{"formula": "Fdd2 Sr3As4(010) grown on P-3m1 CaMg2Bi2(01-11), lattice match 2", "xc": "r²SCAN+rVV10 with HSE06 band edges", "valence band offset of Sr3As4 with respect to CaMg2Bi2 [eV]": -0.663, "conduction band offset of Sr3As4 with respect to CaMg2Bi2 [eV]": -0.103}
{"formula": "Pm-3m BaZrO3(100) grown on P-43m Cu3TaTe4(100)", "xc": "r²SCAN+rVV10 with HSE06 band edges", "valence band offset of BaZrO3 with respect to Cu3TaTe4 [eV]": -1.05, "conduction band offset of BaZrO3 with respect to Cu3TaTe4 [eV]": 1.99}